Calculated properties

- orthorhombic barium tungsten oxide (Ba2WO5) (Pnma), Cs dopant on a Ba site (site 1 of 2), 1 of 8 replaced: r²SCAN M_tot per cell 1 μB, largest on-site spin moment 0.274 μB
- monoclinic CuSr2P2O8(001) surface (C2/m), slab thickness = 12.6 Å: r2SCAN+D3(BJ)-ATM (remark: not the ground state; doubtful: it includes the strain energy of another functional's geometry) specific surface energy 0.52 J/m²
- RuIr7 (Fm-3m), neutral Ir vacancy (next to 12 Ir), 32-atom cell: GGA-PBEsol D(E) averaged from about 0.4 eV below to about 0.4 eV above EF 0.962 states/eV per atom
- monoclinic lanthanum gold bromide (La4AuBr5) (C2/m): r²SCAN length of lattice vector a 19.08 Å, length of lattice vector b 4.255 Å, lattice parameter c 8.938 Å
- monoclinic lanthanum tungsten molybdenum carbide (La2WMoC3) (Cm): r²SCAN D(E) averaged from about 0.2 eV below to about 0.2 eV above EF 0.375 states/eV per atom
- trigonal NbTa2CN2 (P3m1), Mo dopant on a Nb site, 1 of 4 replaced: r²SCAN ΔE_sub 0.44 eV
- tetragonal Rh2ThB2C (I4/mmm), N dopant on a B site, 1 of 10 replaced: r²SCAN length of lattice vector a 3.855 Å, lattice parameter c 10.22 Å, mean nearest-neighbor distance dNN of the dopant site 1.347 Å, ΔV/V (per-atom volumes) -0.482 %
- monoclinic titanium aluminum antimonide (Ti4AlSb) (C2/m): MACE-MPA-0 (machine-learned potential) ΔEf -0.34 eV/atom
- intermetallic TiCoGa2, (001) thin film, ~9 Å thick, indexed on the ordered crystal's axes, outermost Ga replaced by Si: GGA-PBEsol D(E) averaged from about 0.2 eV below to about 0.2 eV above EF 0.761 states/eV per atom
- cubic intermetallic MgLaAgIn (F-43m), Sn dopant on an In site, 1 of 8 replaced: HSE06 D(E) averaged from about 0.4 eV below to about 0.4 eV above EF 0.343 states/eV per atom
- rhombohedral Ga3InN2As2(11-20) surface (R3m), slab thickness = 3.6 Å: GGA-PBEsol electron affinity (EA) 3.75 eV
- intermetallic Au5Zn2Ga2, (001) thin film, approximately 10 Å thick, indexed in the unit cell of the ordered structure: GGA-PBEsol (remark: doubtful) D(E) averaged from about 0.2 eV below to about 0.2 eV above EF 0.266 states/eV per atom
- Mo2CuAl9 (P312), neutral Al vacancy (site 3 of 4), 36-atom cell: r²SCAN average outward displacement of the defect's nearest neighbors -0.019 Å, max. displacement of host atoms 0.097 Å
- hexagonal intermetallic Pt2Sn3 (P63/mmc), Ni dopant on a Sn site (10-fold site), 5.56% Ni-doped: HSE12s D(E) averaged from about 0.4 eV below to about 0.4 eV above EF 0.294 states/eV per atom
- trigonal magnesium tantalum oxide (Mg3Ta6O11) (P-3m1), Br dopant on an O site (next to 4 Ta), 1 of 22 replaced: r2SCAN+rVV10 ΔE_sub 7.65 eV
- orthorhombic lead cadmium sulfide (Pb4CdS5) (Immm), (100) slab, slab thickness = 8.2 Å: HSE12s calculated minimum vertical band gap 2.095 eV
- monoclinic indium sulfide (In2S5) (Cc), neutral S vacancy (site 3 of 5), 28-atom supercell, In-rich conditions: PET-OMat-S (machine-learned potential) (remark: doubtful: this method may have relaxed the cell to another structure than the given one) E_form 0.13 eV
- tetragonal intermetallic Fe4Co7Pt3 (P4mm): EAM (force field) (remark: doubtful: it relaxed to a cell whose proportions differ from the given one's by over 8%) Voigt–Reuss–Hill shear modulus 66.81 GPa, E_VRH 181.9 GPa, c11 267.5 GPa, c12 204.1 GPa, c13 200.4 GPa, c33 231.0 GPa
- monoclinic barium gold bismuth selenide (BaAuBiSe3) (P21/m), (100) slab, slab thickness = 8.4 Å: vdW-DF-cx workfunction 4.49 eV
- La6RhSn2 (P-62m): HSE06 D(E) averaged from about 0.2 eV below to about 0.2 eV above EF 1.081 states/eV per atom
- hexagonal intermetallic La6ZnBi2(10-10) surface (P-62m), slab thickness = 22.4 Å: HISS calculated band gap 0.00 eV
- CrB-type GaSc(100) surface, slab thickness = 7.9 Å: r²SCAN workfunction 3.56 eV
- Zr2InAl (P4/mmm), Zn substituting for Al, 1 in 8: LDA D(E) averaged from about 0.4 eV below to about 0.4 eV above EF 0.688 states/eV per atom
- tetragonal intermetallic MgLaSn (I4/mmm), neutral Sn vacancy, supercell size: 30 atoms, reference: pure elements: SevenNet-l3i5 (machine-learned potential) E_form 1.99 eV
- BaPt4B4 (I4/m), Ga substituting for B, 1 in 12: PET-OMat-S (machine-learned potential) ΔE_sub 0.14 eV
- monoclinic zirconium titanium tantalum nitride (ZrTi2TaN4) (P2/m), C dopant on a N site (next to 2 Ta, 3 Ti and 1 Zr), 1 of 16 replaced: PBEsol+DMFT largest screened d-shell local moment in the paramagnetic phase 0.112 μB, largest instantaneous d-shell moment m_inst 1.455 μB
- tetragonal Al2PtCo2IrMn2 (P-4m2), Zn dopant on an Ir site, 1 of 4 replaced: GGA-PBEsol D(E) averaged from about 0.4 eV below to about 0.4 eV above EF 0.430 states/eV per atom, spin polarisation near the Fermi level 56.14 %, M_tot per cell 35 μB, largest on-site spin moment 3.128 μB
- RuCoNi2 (R-3m), (10-10) surface, 4.4 Å film: r²SCAN (remark: doubtful) workfunction 4.61 eV
- trigonal intermetallic Ta2Mo (P-3m1): GGA-PBEsol lowest optical-branch frequency at the BZ center (negative for an imaginary mode) 123.0 1/cm
- trigonal intermetallic Ni2Au3CuSn6(11-20) surface (P-31m), slab thickness = 3.6 Å: AM05 D(E) averaged from about 0.2 eV below to about 0.2 eV above EF 0.664 states/eV per atom
- triclinic intermetallic ZrPdZn11 (P-1): GGA-PBEsol D(E) averaged from about 0.4 eV below to about 0.4 eV above EF 0.309 states/eV per atom
- lanthanum tin selenide (La2SnSe5), (100) thin film, ~12 Å thick, indexed on the ordered crystal's axes, outermost Se replaced by S: HSE06 D(E) averaged from about 0.2 eV below to about 0.2 eV above EF 0.097 states/eV per atom